DFT results

tetragonal AuRu4Sc5 (110) in P4/mmm, 4.5 Å film | PBEsol | work function 3.44 eV
tetragonal Ir9Ta2Zr in P4/mmm, neutral hydrogen interstitial defect (H_{i}), 24-atom cell, from the pure elements | HSE06 (remark: doubtful: it includes the strain energy of another functional's geometry) | formation energy 0.16 eV
In4SbSe3 in I4/mmm | PBEsol | lowest optical phonon at the zone centre (negative if imaginary) 36.45 cm⁻¹
YZn2Ga2 in I4/mmm, (100) surface, 10.1 Å film | r²SCAN | mean distance to the nearest neighbour 2.622 Å | distance between the film's outermost nuclei 8.541 Å | shortest distance between two atoms 2.397 Å
monoclinic ordered In1.5Ga0.5NAs (010) in Cm, 5.7 Å film | PET-OMAD-S+D3(BJ) (machine-learned potential) | surface energy 1.05 J/m²
Y2IrNi in P21/m, (100) surface, 5.2 Å film | LDA | density of states within about 0.2 eV of the Fermi level 0.741 states/eV per atom
cubic ordered Zr3In0.5Al0.5 in Pm-3, neutral indium vacancy defect (Vac_{In}), 32-atom cell, from the pure elements | rMS-RPBEl (remark: doubtful: it includes the strain energy of another functional's geometry) | formation energy 3.66 eV
YbPtGe in Pnma, (010) surface, 8.7 Å film | SCAN+rVV10 (remark: doubtful: it includes the strain energy of another functional's geometry) | surface energy 1.49 J/m²